Calculated properties

PBEsol+DMFT predicts that Ni$_8$PtPd in P4/m has a highest long-lived on-site d-electron moment in the paramagnetic (PM) phase of 0.384 Bohr magnetons, a max. instantaneous d moment of 1.048 Bohr magnetons and a quasiparticle mass renormalization of 2.287. PBEsol+DMFT predicts that La$_2$Pd$_2$PBiO$_2$ in P4mm (pressurized to 10 GPa) has a highest long-lived on-site d-electron moment in the paramagnetic (PM) phase of 0.013 Bohr magnetons, a max. instantaneous d moment of 0.762 Bohr magnetons and a quasiparticle mass renormalization of 1.016. PBEsol+DMFT gives Mo$_4$CoNb in Cmmm (at the lattice parameters of NbWMo$_4$) a highest long-lived on-site d-electron moment in the paramagnetic (PM) phase of 1.000 Bohr magnetons, a max. instantaneous d moment of 1.775 Bohr magnetons and a quasiparticle mass renormalization of 1.924. PBEsol+DMFT predicts that TiSi4C5 in I-4 has a highest long-lived on-site d-electron moment in the paramagnetic (PM) phase of 0.024 Bohr magnetons and a max. instantaneous d moment of 1.408 Bohr magnetons. PBEsol+DMFT predicts that SnMoSSe$_3$ in P3m1 has a highest long-lived on-site d-electron moment in the paramagnetic (PM) phase of 0.045 Bohr magnetons, a max. instantaneous d moment of 1.805 Bohr magnetons and a quasiparticle mass renormalization of 1.018. PBEsol+DMFT gives Ti$_3$AsN in P6$_3$/mmc a highest long-lived on-site d-electron moment in the paramagnetic (PM) phase of 0.266 Bohr magnetons, a max. instantaneous d moment of 1.605 Bohr magnetons and a quasiparticle mass renormalization of 1.318. PBEsol+DMFT predicts that NbZr$_2$Te$_2$ in I4/mmm has a highest long-lived on-site d-electron moment in the paramagnetic (PM) phase of 0.158 Bohr magnetons, a max. instantaneous d moment of 1.755 Bohr magnetons and a quasiparticle mass renormalization of 1.071. PBEsol+DMFT gives WHfV$_2$S$_8$ in Pmm2 (at the lattice parameters of V$_2$TiWS$_8$) a highest long-lived on-site d-electron moment in the paramagnetic (PM) phase of 0.711 Bohr magnetons, a max. instantaneous d moment of 1.859 Bohr magnetons and a quasiparticle mass renormalization of 1.521. PBEsol+DMFT predicts that NiGe in P6/mmm has a highest long-lived on-site d-electron moment in the paramagnetic (PM) phase of 0.056 Bohr magnetons, a max. instantaneous d moment of 0.983 Bohr magnetons and a quasiparticle mass renormalization of 1.176. PBEsol+DMFT gives Al$_2$TiMg$_5$ in C222 a highest long-lived on-site d-electron moment in the paramagnetic (PM) phase of 0.836 Bohr magnetons, a max. instantaneous d moment of 1.924 Bohr magnetons and a quasiparticle mass renormalization of 1.391. PBEsol+DMFT gives MoN2 in P63/mmc (+1.2% uniaxial strain along [11-20]) a highest long-lived on-site d-electron moment in the paramagnetic (PM) phase of 0.000 Bohr magnetons and a max. instantaneous d moment of 1.672 Bohr magnetons. PBEsol+DMFT gives MoVTi$_2$N$_2$ in Imm2 a highest long-lived on-site d-electron moment in the paramagnetic (PM) phase of 0.318 Bohr magnetons, a max. instantaneous d moment of 1.872 Bohr magnetons and a quasiparticle mass renormalization of 1.258. PBEsol+DMFT predicts that SnTaTi$_2$ in P4/mmm has a highest long-lived on-site d-electron moment in the paramagnetic (PM) phase of 0.114 Bohr magnetons, a max. instantaneous d moment of 1.639 Bohr magnetons and a quasiparticle mass renormalization of 1.120. PBEsol+DMFT predicts that PtFeMn in Imm2 (at the lattice parameters of MnFeNi) has a highest long-lived on-site d-electron moment in the paramagnetic (PM) phase of 0.629 Bohr magnetons, a max. instantaneous d moment of 2.144 Bohr magnetons and a quasiparticle mass renormalization of 1.690. PBEsol+DMFT predicts that In$_3$NiCu in P3m1 has a highest long-lived on-site d-electron moment in the paramagnetic (PM) phase of 0.000 Bohr magnetons, a max. instantaneous d moment of 0.933 Bohr magnetons and a quasiparticle mass renormalization of 1.081. PBEsol+DMFT gives Pt$_2$NbMg in P4/mmm a highest long-lived on-site d-electron moment in the paramagnetic (PM) phase of 0.108 Bohr magnetons, a max. instantaneous d moment of 1.733 Bohr magnetons and a quasiparticle mass renormalization of 1.076. PBEsol+DMFT gives Mo2GaC in P-6m2 a highest long-lived on-site d-electron moment in the paramagnetic (PM) phase of 0.126 Bohr magnetons, a max. instantaneous d moment of 1.752 Bohr magnetons and a quasiparticle mass renormalization of 1.129. PBEsol+DMFT predicts that TiCu2Ga in Fm-3m has a highest long-lived on-site d-electron moment in the paramagnetic (PM) phase of 0.142 Bohr magnetons, a max. instantaneous d moment of 1.657 Bohr magnetons and a quasiparticle mass renormalization of 1.161. PBEsol+DMFT predicts that MoSi in P4/nmm has a highest long-lived on-site d-electron moment in the paramagnetic (PM) phase of 0.059 Bohr magnetons, a max. instantaneous d moment of 1.718 Bohr magnetons and a quasiparticle mass renormalization of 1.081. PBEsol+DMFT predicts that NiCu in R-3m has a highest long-lived on-site d-electron moment in the paramagnetic (PM) phase of 0.278 Bohr magnetons, a max. instantaneous d moment of 1.020 Bohr magnetons and a quasiparticle mass renormalization of 2.111. PBEsol+DMFT predicts that HfCr2N in P4/nmm (on the lattice of HfV2N) has a highest long-lived on-site d-electron moment in the paramagnetic (PM) phase of 0.553 Bohr magnetons, a max. instantaneous d moment of 2.214 Bohr magnetons and a quasiparticle mass renormalization of 1.637. PBEsol+DMFT gives MoNb$_2$Hf in P4/mmm (+4.5% shear, axes [001] and [100]) a highest long-lived on-site d-electron moment in the paramagnetic (PM) phase of 0.103 Bohr magnetons, a max. instantaneous d moment of 1.744 Bohr magnetons and a quasiparticle mass renormalization of 1.081. PBEsol+DMFT predicts that MnHg3Se4 in P-42m has a highest long-lived on-site d-electron moment in the paramagnetic (PM) phase of 4.786 Bohr magnetons and a max. instantaneous d moment of 4.809 Bohr magnetons. PBEsol+DMFT predicts that Heusler InCo$_2$Fe has a highest long-lived on-site d-electron moment in the paramagnetic (PM) phase of 2.678 Bohr magnetons and a max. instantaneous d moment of 2.853 Bohr magnetons. PBEsol+DMFT predicts that Co$_2$CdP$_2$ in I4/mmm (under biaxial strain of +0.75% in the (100) plane) has a highest long-lived on-site d-electron moment in the paramagnetic (PM) phase of 0.197 Bohr magnetons, a max. instantaneous d moment of 1.362 Bohr magnetons and a quasiparticle mass renormalization of 1.375. PBEsol+DMFT predicts that TiHfMg$_2$O$_6$ in R3 has a highest long-lived on-site d-electron moment in the paramagnetic (PM) phase of 0.000 Bohr magnetons and a max. instantaneous d moment of 1.159 Bohr magnetons. PBEsol+DMFT predicts that TiW$_3$Si$_8$ in P4/mmm has a highest long-lived on-site d-electron moment in the paramagnetic (PM) phase of 0.120 Bohr magnetons, a max. instantaneous d moment of 1.647 Bohr magnetons and a quasiparticle mass renormalization of 1.059. PBEsol+DMFT predicts that Hf2MoSiC4 in P3m1 has a highest long-lived on-site d-electron moment in the paramagnetic (PM) phase of 0.194 Bohr magnetons, a max. instantaneous d moment of 1.731 Bohr magnetons and a quasiparticle mass renormalization of 1.135. PBEsol+DMFT gives VK$_2$Br$_3$F in Immm (at the lattice parameters of K$_2$VCl$_3$F) a highest long-lived on-site d-electron moment in the paramagnetic (PM) phase of 2.961 Bohr magnetons and a max. instantaneous d moment of 3.028 Bohr magnetons. PBEsol+DMFT gives AlRh$_2$Ta in I4/mmm a highest long-lived on-site d-electron moment in the paramagnetic (PM) phase of 0.054 Bohr magnetons, a max. instantaneous d moment of 1.213 Bohr magnetons and a quasiparticle mass renormalization of 1.054. PBEsol+DMFT predicts that HfCo$_2$Si$_2$ in I4/mmm has a highest long-lived on-site d-electron moment in the paramagnetic (PM) phase of 0.116 Bohr magnetons, a max. instantaneous d moment of 1.347 Bohr magnetons and a quasiparticle mass renormalization of 1.227. PBEsol+DMFT gives Ru$_3$Sc$_3$Ge$_2$Si in P$\bar{6}$2m a highest long-lived on-site d-electron moment in the paramagnetic (PM) phase of 0.079 Bohr magnetons, a max. instantaneous d moment of 1.447 Bohr magnetons and a quasiparticle mass renormalization of 1.095.